First-principles data

Calculations on Al2 Li3 Pd3 (space group Pmm2, orthorhombic) with DFT-PBE yield a heat of formation of -0.51 eV atom⁻¹. Calculations on Mo2 Nb1 W1 (space group Pm, monoclinic) (+2% (001) biaxial strain) with DFT-PBEsol yield a first-shell Mo bond distance (max.) of 2.807 Å and an out-of-plane strain ε_⊥ for the (001) orientation of -1.784 %.